{"formula": "PbLu4Bi7Te18", "sg": "P-3m1", "xc": "r²SCAN+rVV10", "shear modulus [GPa]": 14, "Young's modulus [GPa]": 37}
{"formula": "Ni₃Mo₄O₁₅", "sg": "P-1, No. 2", "xc": "r²SCAN+U+rVV10", "formation energy [eV per atom]": -1.73}
{"formula": "RuOsS₄", "sg": "P2₁/c, No. 14", "xc": "rev-vdW-DF2", "net magnetic moment [μB per atom]": 0.00}
{"formula": "Sr₅MoO₈", "sg": "Pnnm, No. 58", "case": "(010) slab, on: anion", "xc": "DFT-r2SCAN", "adsorption energy of H on an anion [eV]": -0.61}